DFT results

At the r2SCAN+rVV10 level, 121Sb Mössbauer spectroscopy of Ba2RhSbN in #123 shows an isomeric shift of Sb referred to InSb of -0.08 mm/s, an eQV_zz(Sb) of -17.76 mm/s, an EFG V_zz (Sb) of 40.5 ×10²¹ V/m² and a quadrupole asymmetry parameter for antimony of 0.00.

According to r2SCAN+rVV10, 121Sb Mössbauer spectroscopy of SbTeSe3 in #11 has an isomeric shift of Sb referred to InSb of -5.04 mm/s, an eQV_zz(Sb) of 2.95 mm/s, an EFG V_zz (Sb) of -6.72 ×10²¹ V/m² and a quadrupole asymmetry parameter for antimony of 0.22.

At the r²SCAN level, the 121Sb Mössbauer spectrum of Au4GaSnSb2 in I4/mmm shows an isomeric shift of Sb referred to InSb of -1.56 mm/s, an eQV_zz(Sb) of -1.50 mm/s, an EFG V_zz (Sb) of 3.42 ×10²¹ V/m² and a quadrupole asymmetry parameter for antimony of 0.00.

At the r2SCAN+rVV10 level, the 121Sb Mössbauer spectrum of KSb4F13 in I4/m shows an isomeric shift of Sb referred to InSb of -6.32 mm/s, an eQV_zz(Sb) of 16.29 mm/s, an EFG V_zz (Sb) of -37.2 ×10²¹ V/m² and a quadrupole asymmetry parameter for antimony of 0.14.

According to r2SCAN+rVV10, 121Sb Mössbauer spectroscopy of CrSbI6 in #5 has an isomeric shift of Sb referred to InSb of -8.42 mm/s, an eQV_zz(Sb) of -0.23 mm/s, an EFG V_zz (Sb) of 0.53 ×10²¹ V/m² and a quadrupole asymmetry parameter for antimony of 0.74.

At the r²SCAN level, 121Sb Mössbauer spectroscopy of Li2BiSbSe4 in #10 shows an isomeric shift of Sb referred to InSb of -8.34 mm/s, an eQV_zz(Sb) of -0.62 mm/s, an EFG V_zz (Sb) of 1.41 ×10²¹ V/m² and a quadrupole asymmetry parameter for antimony of 0.22.

According to r2SCAN+rVV10, 121Sb Mössbauer spectroscopy of Rb2TlSbCl6 in #14 has an isomeric shift of Sb referred to InSb of -10.65 mm/s, an eQV_zz(Sb) of -0.44 mm/s, an EFG V_zz (Sb) of 1.00 ×10²¹ V/m² and a quadrupole asymmetry parameter for antimony of 0.78.

At the r²SCAN level, 121Sb Mössbauer spectroscopy of AuSb2O6 in #14 shows an isomeric shift of Sb referred to InSb of 7.28 mm/s, an eQV_zz(Sb) of -2.60 mm/s, an EFG V_zz (Sb) of 5.93 ×10²¹ V/m² and a quadrupole asymmetry parameter for antimony of 0.46.